Computed values

## AgHF2 (space group R-3m), (11-20) surface, 7.4 Å film
DFT (PBE) results
CBM depth below vacuum: 4.07 eV

## baddeleyite-type TaNO (001) surface, 7.7 Å film
DFT (PBE) results
CBM depth below vacuum: 4.99 eV

## beta-Li2SO4 (space group P21/c), (001) surface, 7.9 Å film
DFT (PBE) results
CBM depth below vacuum: 1.44 eV

## ordered Sn0.5Ge0.5Te (110) surface (space group P4/mmm), 6.1 Å film
WC results
CBM depth below vacuum: 3.69 eV

## half-Heusler PdScSb (110) surface, 8.9 Å film
DFT (PBEsol) results
CBM depth below vacuum: 3.80 eV

## thallium(I) iodide (space group Cmcm), ultrathin sheet, 3 layers
DFT-LDA results
CBM depth below vacuum: 3.32 eV
lab value: TlI (Cmcm): electron affinity = 3 eV (p-type)

## K2CdZnBi2 (space group P-6m2), (11-20) surface, 7.2 Å film
DFT (PBEsol) results
CBM depth below vacuum: 3.55 eV

## Sb2Te3 (space group R-3m), sheet, 2 layers
r2SCAN meta-GGA results
CBM depth below vacuum: 4.16 eV

## scandium niobate (001) surface (space group I41/a), 10.6 Å film
DFT (PBEsol) results
CBM depth below vacuum: 4.39 eV

## Si5C (11-20) surface (space group P3m1), 3.6 Å film
PW91 results
CBM depth below vacuum: 4.45 eV

## HfSSe (space group Cm), sheet, 2 layers
DFT-LDA results
remark: doubtful
CBM depth below vacuum: 5.36 eV

## ordered Hf0.5Ti0.5S2 (space group P2/m), ultrathin sheet, 2 layers
DFT (PBEsol) results
CBM depth below vacuum: 5.78 eV